DFT results

* sevenfold CoSi<sub>2</sub>(001)/Si(001) interface with B substituted for Si, impurity sheet density 1.69×10¹⁴ cm⁻²: r2SCAN meta-GGA (remark: another sort of site lies lower; the contact is strongly strained; an idealized interface; this method failed its lab check) energy for Co-site substitution in the CoSi<sub>2</sub> interior with respect to the main interfacial site -0.25 eV, energy for Si-site substitution in the CoSi<sub>2</sub> interior with respect to the main interfacial site 1.29 eV